Simulation summary

Mo2N3 in Cm
functional: hybrid DFT (HSE06)
calculated highest occupied to lowest unoccupied eigenvalue gap: 0.000 eV